Simulation summary

Compound & Symmetry & Case & Functional & Remark & Vertical emission energy if radiative (hole capture at charge +1) [eV] & Vertical photoionization energy (hole release from charge +2) [eV] \\
\hline
monoclinic HfO2 & P21/c & Sr on Hf's site next to a vacancy of O, on the O site with 3 Hf neighbours at a mean 2.08 Å, net spin 0 μB at charge +2 and 1 μB at charge +1, in a metastable form at charge +1 & DD-r²SCAN & one charge is never the lowest (negative U); the host also self-traps holes; such values missed their lab check & 2.91 & 5.62 \\